Simulation summary

| Formula | Symmetry | Theory | Remark | PZC (RPBE) [V] | Cdl (RPBE) [μF/cm²] |
|---|---|---|---|---|---|
| CuTe | P-3m1, No. 164 | RPBE | on (0001) | 0.20 | 13.0 |